Calculated properties

## 3R-MoSe2, free-standing 2D crystal, 4-layer stack
DFT-LDA results
remark: doubtful
electron affinity: 4.45 eV

## hexagonal diamond Si(10-10) surface (P63/mmc, no. 194), slab thickness 13.3 Å, H-passivated
DFT (PBE) results
electron affinity: 3.82 eV

## YScN2 (C2/m), (010) surface, 6.6 Å film
DFT (PBEsol) results
electron affinity: 2.17 eV

## matlockite (PbFCl), (100) facet, t_film = 10.2 Å
HSE06 hybrid DFT results
electron affinity: 2.41 eV